## orthorhombic V5TaSe4 (space group Cmmm)
LDA results
electronic DOS in a window of about ±0.4 eV centered on the Fermi energy: 0.868 states/eV per atom

## MgCu (space group P4/mmm)
r²SCAN+D3(BJ) results
electronic DOS in a window of about ±0.4 eV centered on the Fermi energy: 0.282 states/eV per atom
unscreened plasma energy averaged over polarisation directions: 8.661 eV
ωp (basal plane): 8.651 eV
bare c-axis plasma frequency ωp,c: 8.680 eV
direction-averaged resistivity scaling figure of merit (ρ0λ): 8.338 10⁻¹⁶ Ω m²
(ρλ)_ab: 8.343 10⁻¹⁶ Ω m²

## Fe2Al (space group P-3m1)
GAM results
electronic DOS in a window of about ±0.4 eV centered on the Fermi energy: 0.560 states/eV per atom
spin polarisation of the electronic states near the Fermi level: -39.17 %
highest spin moment of any atom: 2.601 μ_B

## orthorhombic Ru2LaGe2N (space group Fmmm)
HISS+SOC results
electronic DOS in a window of about ±0.4 eV centered on the Fermi energy: 0.238 states/eV per atom